## CdZn3SO3 (Pm), biaxial ε_∥ = +1.5%, (001) plane
HSE06@PBE results
computed E_g^dir: 1.512 eV

## MgIr2O4 (magnesium iridium oxide) (Fd-3m), biaxial ε_∥ = +2%, (001) plane
HSE06@PBE results
computed E_g^dir: 2.583 eV

## wurtzite aluminum antimonide
hybrid DFT (HSE06) results
computed E_g^dir: 1.685 eV
experiment: AlSb (zincblende, F-43m): smallest direct gap 2.22 eV (298 K, electroreflectance)

## TaPO5 (C2/c), biaxial ε_∥ = -1.2%, (100) plane
DFT (r2SCAN) results
computed E_g^dir: 4.182 eV

## WMo3O12 (tungsten molybdenum oxide), nanosheet
DFT (r2SCAN) results
computed E_g^dir: 1.267 eV

## Ba3ZrHf2O9 (barium zirconium hafnium oxide) (Cmmm)
DFT (r2SCAN) results
computed E_g^dir: 4.146 eV

## germanium nitride (I-43d)
DFT (PBE) results
computed E_g^dir: 1.344 eV

## In3GaAl2N6 (indium gallium aluminum nitride) (Cm), uniaxially strained by -2% along [100]
HSE06@PBE results
computed E_g^dir: 1.780 eV

## LiBrF (I4/mmm)
HSE03 results
computed E_g^dir: 1.641 eV

## CaMgS2 (calcium magnesium sulfide) (R-3m)
HSE06@PBE results
computed E_g^dir: 4.640 eV

## CsNaPb2I6 (cesium sodium lead iodide) (P4/mmm)
HSE06@PBE results
computed E_g^dir: 1.742 eV

## bismoclite (bismuth oxychloride), at a pressure of 2 GPa
HSE06@PBE results
computed E_g^dir: 4.102 eV
experiment: BiOCl (P4/nmm) at ambient pressure: smallest direct gap 3.5 eV (298 K, optical absorption)

## Ga3AlPAs3 (Pm)
HSE06@PBE results
computed E_g^dir: 1.835 eV

## magnesium titanate (C2/m), biaxial ε_∥ = +1.5%, (001) plane
DFT (PBEsol) results
computed E_g^dir: 2.909 eV
experiment: unstrained MgTiO3 (geikielite, R-3): band gap 3.7 eV

## rock-salt BaSe (Fm-3m), +1.5% biaxial strain in the (001) plane
GW (G₀W₀@PBE) results
computed E_g^dir: 3.304 eV
experiment: unstrained BaSe (NaCl structure, Fm-3m): smallest direct gap 3.66 eV (2 K, at X)

## WMoO6 (tungsten molybdenum oxide) (Cmmm), at a pressure of 5 GPa
DFT (PBEsol) results
computed E_g^dir: 0.258 eV

## K2AuGaCl6 (potassium gold gallium chloride) (Fm-3m)
HSE03 results
computed E_g^dir: 0.191 eV

## Sc2GeTiO7 (Cm), at the lattice parameters of Sc2GeSiO7
DFT (PBE) results
computed E_g^dir: 4.406 eV

## WMoSe3Te (P3m1), -3% uniaxial strain along [1-100]
DFT (PBEsol) results
computed E_g^dir: 0.781 eV

## B3 zinc oxide
DFT (PBEsol) results
computed E_g^dir: 0.590 eV
experiment: band gap 3.27 eV (zinc blende)

## HfTi3S8 (hafnium titanium sulfide) (Cm)
r²SCAN+D3(BJ) results
computed E_g^dir: 0.899 eV

## ScGe2TaO8 (I-4), at the lattice parameters of ScZr2TaO8
DFT (LDA) results
computed E_g^dir: 2.492 eV

## stannite Cu2HgGeS4 (I-42m), biaxial ε_∥ = +1%, (001) plane
DFT (r2SCAN) results
computed E_g^dir: 0.229 eV
experiment: unstrained Cu2HgGeS4 (high-temperature orthorhombic, Pmn21): band gap 1.6 eV

## 3C-silicon carbide (F-43m), biaxial ε_∥ = +2%, (001) plane
GW (G₀W₀@LDA) results
computed E_g^dir: 5.587 eV
experiment: unstrained SiC (3C, F-43m): smallest direct gap 6.0 eV (298 K)